Calculated properties

PBEsol + spin-orbit coupling gives ThRh in Cmcm a superconducting temperature at other mu star (0.10) of 0.20 K and a superconducting temperature at other mu star (0.16) of 0.00 K.
DFT (r2SCAN) predicts that Zr2NiP2 in P63/mmc has a superconducting temperature at other mu star (0.10) of 0.00 K and a superconducting temperature at other mu star (0.16) of 0.00 K.
PBEsol + spin-orbit coupling gives TiTa3C4 in Pm-3m a superconducting temperature at other mu star (0.10) of 7.4 K and a superconducting temperature at other mu star (0.16) of 3.3 K.
DFT (r2SCAN) gives TiTaC2 in R-3m a superconducting temperature at other mu star (0.10) of 5.1 K and a superconducting temperature at other mu star (0.16) of 1.7 K.
DFT (PBEsol) predicts that Zr2Ni3P3 in Pnma has a superconducting temperature at other mu star (0.10) of 0.43 K and a superconducting temperature at other mu star (0.16) of 0.00 K.
DFT (r2SCAN) gives hexagonal close-packed zinc a superconducting temperature at other mu star (0.10) of 0.92 K and a superconducting temperature at other mu star (0.16) of 0.21 K.
PBEsol + spin-orbit coupling gives Rb2Hg7 in P-3m1 a superconducting temperature at other mu star (0.10) of 1.6 K and a superconducting temperature at other mu star (0.16) of 0.87 K.
DFT (r2SCAN) predicts that CuGe in P63/mmc has a superconducting temperature at other mu star (0.10) of 2.6 K and a superconducting temperature at other mu star (0.16) of 1.1 K.